Computed values

monoclinic Ti₅In₂O₁₁ (space group P2₁/m, monoclinic)
functional: r²SCAN+U+rVV10
net magnetization: 0.00 μB per atom

orthorhombic MoLaB₄ (space group Cmmm, orthorhombic)
functional: r²SCAN+rVV10
compression modulus: 194 GPa

tetragonal Sc₄Sb₂O (space group I4/mmm, tetragonal)
functional: r2SCAN meta-GGA
density: 5.21 g/cc
energy above the convex hull of competing phases: 89 meV atom⁻¹
E_coh per atom: 5.01 eV/atom
DOS at EF: 0.53 per eV per atom

orthorhombic Sc₃SeS₂ (space group Immm, orthorhombic), (010)-oriented surface
functional: r2SCAN meta-GGA
vacuum work function: 2.85 eV

orthorhombic Sn₄RhY₅ (space group Cmcm, orthorhombic), (115)-oriented surface
functional: r2SCAN meta-GGA
surface energy per unit area: 0.89 J m⁻²

hexagonal Co₃ScB₂ (space group P6/mmm, hexagonal)
functional: r2SCAN meta-GGA
modulus of elasticity in shear: 144 GPa
elastic modulus: 356 GPa

orthorhombic Al₁₀Cu₂La (space group Fmmm, orthorhombic)
functional: r2SCAN meta-GGA
ΔHf: -0.22 eV/atom

cubic Sn₂Cs₂O₃ (space group I2₁3, cubic)
functional: r2SCAN meta-GGA
ΔHf: -1.57 eV/atom